DFT results

At the TASK level, an antifluorite Mg2C(110) slab (t_film = 7.7 Å) shows a calculated band gap of 0.93 eV.

At the r2SCAN level, a neutral Ti vacancy in MgTiPt6 (P4/mmm) (32-atom cell) shows a mean radial displacement of the defect's first coordination shell (positive outward) of -0.011 Å and a maximum atomic displacement in the host lattice of 0.013 Å.

According to PET-OMat-S (machine-learned potential), a neutral Ca vacancy defect (site 2 of 2) in ordered Ba0.2Ca0.8Te (C2/m, no. 12) (30 atoms per supercell, pure elements as reference) has a formation energy E_f of 5.04 eV.

At the HISS level, a neutral S interstitial in In2Ga2SSe3 (P3m1) (48-atom cell) shows a calculated largest spacing between adjacent energy levels near the Fermi level of 1.924 eV and a calculated E_gap (HOMO-LUMO) of 1.924 eV.

According to OFR2, a neutral Hf-on-Ba antisite defect in HfBaAs2 (R-3m, no. 166) (28 atoms per supercell, pure elements as reference) (remark: doubtful: it includes the strain energy of another functional's geometry) has a formation energy E_f of 2.46 eV.

At the r2SCAN level, La2O (P4/mmm, no. 123) shows an average DOS within approximately ±0.4 eV of the Fermi level of 0.876 states/eV per atom.

According to PBEsol+U, Mn substituting for Zn in MgCdZn2O4 (Amm2) (1 in 8) has a total spin magnetic moment of the cell of 5 Bohr magnetons and a maximum site-projected spin moment of 4.560 Bohr magnetons.

According to rVV10, a neutral Se vacancy in Ta3WS6Se2 (Imm2) (24-atom cell) has an average DOS within approximately ±0.4 eV of the Fermi level of 0.380 states/eV per atom.

At the r2SCAN level, PbCdRb2 (Cmcm, no. 63) shows a calculated largest spacing between adjacent energy levels near the Fermi level of 0.296 eV and a calculated E_gap (HOMO-LUMO) of 0.296 eV.

According to optPBE-vdW, CrCo2S4 (P-42m, no. 111) has a net magnetization of 0.26 Bohr magnetons per atom.

At the HSE06 level, In substituting for Ga (site 2 of 5) in Ba2CuGa7 (Cmm2) (1 in 21) (remark: doubtful) shows an average DOS within approximately ±0.4 eV of the Fermi level of 0.296 states/eV per atom.

At the HSE06 level, a neutral Se vacancy defect (4-fold site) in a sheet of ScSe2 (36 atoms per supercell) shows an electron affinity (EA) of 4.02 eV.

According to r2SCAN, a neutral Ni vacancy defect (site 2 of 5) in GaNi14Cr (P4/mmm, no. 123) (32 atoms per supercell, pure elements as reference) has a formation energy E_f of 1.34 eV.

At the r2SCAN-L level, a RuNbTa2(110) slab (Fm-3m, no. 225) (t_film = 11.3 Å) (remark: doubtful: it includes the strain energy of another functional's geometry) shows a surface energy σ of 2.53 J/m2.

At the rMS-RPBEl level, an ordered Cd0.5Zn0.5S(110) slab (I-42d, no. 122) (t_film = 7.9 Å) (remark: doubtful: it includes the strain energy of another functional's geometry) shows a surface energy σ of 0.29 J/m2.

At the evGW0@r2SCAN level, ZnCuAgSiTe4 (I-4, no. 82) shows a calculated largest spacing between adjacent energy levels near the Fermi level of 0.770 eV and a calculated E_gap (HOMO-LUMO) of 0.770 eV.